| Compound | Space group | System | experimental value | Theory | Remark | Result |
|---|---|---|---|---|---|---|
| Ti2NbTa2C5 | C2/m | +0.75% biaxial strain in the (100) plane | - | PBE | - | length of lattice vector a 10.36 Å; cell length b 3.158 Å; unit-cell parameter c 7.723 Å; mass density 9.247 g/cm3; mean nearest-neighbour distance 2.184 Å; shortest C nearest-neighbour distance 2.165 Å |
| triclinic MnCuKF₆ | P1̄ | - | - | PBE+U | - | length of lattice vector a 6.854 Å; cell length b 7.444 Å; unit-cell parameter c 7.460 Å |
| orthorhombic TaSb₂VO₁₀ | Amm2 | +0.75% (010) biaxial strain | - | PBEsol | - | length of lattice vector a 6.988 Å; cell length b 6.881 Å; unit-cell parameter c 9.384 Å; mass density 4.677 g/cm3; mean nearest-neighbour distance 1.844 Å; shortest Sb nearest-neighbour distance 1.890 Å |
| monoclinic Bi₂AuMg₄Sb₃ | Pm | ε_[100] = +2.4%, uniaxial | - | PBE | - | length of lattice vector a 7.616 Å; cell length b 4.745 Å; unit-cell parameter c 8.683 Å; mass density 5.718 g/cm3; mean nearest-neighbour distance 2.832 Å; shortest Au nearest-neighbour distance 2.663 Å |
| In2GaAlSe6 | R3 | - | - | PBE | - | length of lattice vector a 6.749 Å; unit-cell parameter c 18.35 Å; mass density 5.506 g/cm3; mean nearest-neighbour distance 2.612 Å; shortest In nearest-neighbour distance 2.701 Å; maximum first-shell bond length around indium 2.925 Å |
| W2MoS9 | Cmmm | at 4.5 GPa | - | PBE | - | length of lattice vector a 8.925 Å; cell length b 15.45 Å; unit-cell parameter c 4.598 Å; mass density 3.939 g/cm3; mean nearest-neighbour distance 2.308 Å; shortest S nearest-neighbour distance 2.299 Å |
| trigonal Co₂RuMnGe₂ | P3̄m1 | - | - | PBE | - | length of lattice vector a 4.075 Å; unit-cell parameter c 5.294 Å; mass density 9.145 g/cm3; mean nearest-neighbour distance 2.475 Å |
| orthorhombic NiMgGeO₄ | Imma | - | - | PBE+U | - | length of lattice vector a 5.934 Å; cell length b 5.934 Å; unit-cell parameter c 8.455 Å |
| β-H₂CdO₂ | - | +1% (0001) biaxial strain | unstrained H2CdO2 (CdI2 type, P-3m1): a = 3.48, c = 4.67 Å; unstrained H2CdO2 (P-3m1): density = 4.79 g/cm³ (given as specific gravity) | r2SCAN+D3(BJ) | - | length of lattice vector a 3.547 Å; unit-cell parameter c 4.524 Å; mass density 4.933 g/cm3; mean nearest-neighbour distance 1.238 Å; shortest H nearest-neighbour distance 0.968 Å; maximum first-shell bond length around hydrogen 0.968 Å |
| hexagonal Mn₆Ta₇C₈ | P6/m | - | - | PBE | - | length of lattice vector a 9.567 Å; unit-cell parameter c 2.992 Å |
| Ni2InBi | Pmn21 | +3.6% uniaxial strain along [010] | - | PBEsol | - | length of lattice vector a 3.931 Å; cell length b 6.667 Å; unit-cell parameter c 5.225 Å; mass density 10.70 g/cm3; mean nearest-neighbour distance 2.578 Å; shortest Ni nearest-neighbour distance 2.481 Å |
| Ge2NI | - | sheet | - | PBE | - | length of lattice vector a 3.773 Å; cell length b 5.151 Å; mean nearest-neighbour distance 2.191 Å; vertical distance between the top and bottom atoms 7.101 Å |
| orthorhombic MoTi₃N₂ | Imm2 | ε_[010] = +0.75%, uniaxial | - | r²SCAN | - | length of lattice vector a 4.148 Å; cell length b 4.211 Å; unit-cell parameter c 8.603 Å; mass density 5.914 g/cm3; mean nearest-neighbour distance 2.025 Å; shortest N nearest-neighbour distance 1.980 Å |
| orthorhombic Fe₅La₄As₈ | Amm2 | - | - | PBE | - | length of lattice vector a 5.762 Å; cell length b 5.762 Å; unit-cell parameter c 19.93 Å |
| tetragonal CuAg | P4/mmm | ε_[001] = -3%, uniaxial | - | r²SCAN | doubtful: the k-mesh, or the interpolation on it, may be too coarse | length of lattice vector a 2.812 Å; unit-cell parameter c 3.642 Å |
| hexagonal VTaN₂ | P6̄ | ε_[11̄00] = +1.5%, uniaxial | - | r²SCAN | - | length of lattice vector a 5.118 Å; unit-cell parameter c 5.554 Å; mass density 10.38 g/cm3; mean nearest-neighbour distance 2.039 Å; shortest Ta nearest-neighbour distance 2.011 Å; maximum first-shell bond length around tantalum 2.128 Å |
| rhombohedral Ga₇P₃Sb₄ | R3m | ε_[0001] = +2%, uniaxial | - | PBEsol | - | length of lattice vector a 4.106 Å; unit-cell parameter c 72.19 Å; mass density 5.047 g/cm3; mean nearest-neighbour distance 2.481 Å; shortest Sb nearest-neighbour distance 2.583 Å; maximum first-shell bond length around antimony 2.691 Å |
| tetragonal Sn₂KI₅ | I4/mcm | - | - | r²SCAN | - | length of lattice vector a 9.000 Å; unit-cell parameter c 15.86 Å; mass density 4.712 g/cm3; mean nearest-neighbour distance 3.107 Å |
| rhombohedral InP₃ | R3̄m | at a pressure of 2 GPa | InP3 (R-3m) at ambient pressure: a = 7.449, c = 9.885 Å | PBE | - | length of lattice vector a 7.469 Å; unit-cell parameter c 9.918 Å; mass density 4.319 g/cm3; mean nearest-neighbour distance 2.324 Å; mean In-site bond distance (CN = 6) 2.772 Å |
| rhombohedral CoFeSi₄ | R3̄m | +1.2% (0001) biaxial strain | - | PBEsol | - | length of lattice vector a 3.825 Å; unit-cell parameter c 18.27 Å; mass density 4.887 g/cm3; mean nearest-neighbour distance 2.315 Å; shortest Si nearest-neighbour distance 2.314 Å; maximum first-shell bond length around silicon 2.326 Å |
| hexagonal MoSSe | P6̄m2 | +2% (0001) biaxial strain | - | PBE+D3(BJ) | - | length of lattice vector a 3.275 Å; unit-cell parameter c 12.31 Å; mass density 6.013 g/cm3; mean nearest-neighbour distance 2.478 Å; shortest Se nearest-neighbour distance 2.527 Å; maximum first-shell bond length around selenium 2.527 Å |
| orthorhombic ordered Hf₀.₅Ti₀.₅Si₂ | Amm2 | -0.5% (010) biaxial strain | - | PBE | - | length of lattice vector a 3.600 Å; cell length b 3.625 Å; unit-cell parameter c 14.05 Å; mass density 6.135 g/cm3; mean nearest-neighbour distance 2.534 Å; shortest Si nearest-neighbour distance 2.405 Å |
| monoclinic Co₃MnBa₆O₁₂ | C2 | - | - | PBE+U | - | length of lattice vector a 9.361 Å; cell length b 10.10 Å; unit-cell parameter c 6.902 Å; β angle of the conventional unit cell 96.30 degrees |
| rhombohedral Ti₂Hf₂C₃N | R3̄m | ε_[0001] = -1.5%, uniaxial | - | PBE | - | length of lattice vector a 3.187 Å; unit-cell parameter c 30.33 Å; mass density 9.386 g/cm3; mean nearest-neighbour distance 2.217 Å; shortest Hf nearest-neighbour distance 2.220 Å; maximum first-shell bond length around hafnium 2.296 Å |